DFT results

PBEsol on HSE06 geometries gives Au on Si's site next to interstitial O in diamond cubic Si in Fd-3m (charge 0, spin 1/2, about Cs symmetry) a net spin on all the Au atoms of 0.14 electrons, a net spin on all the O atoms of 0.00 electrons and a net spin on all the Si atoms of 0.86 electrons.
DFT-HSE06 gives an Au substitutional on Si (Au_Si) in low quartz (silicon(IV) oxide) (q = 0, S = 1/2, approximately C1 symmetry) a net spin on all the Au atoms of 0.28 electrons, a net spin on all the O atoms of 0.73 electrons and a net spin on all the Si atoms of -0.01 electrons.
DFT-HSE06 predicts that an Au substitutional on Hf (Au_Hf) in monoclinic hafnium(IV) oxide (q = -2, S = 1/2, approximately C1 symmetry) has a net spin on all the Au atoms of 0.55 electrons, a net spin on all the Hf atoms of 0.02 electrons and a net spin on all the O atoms of 0.43 electrons.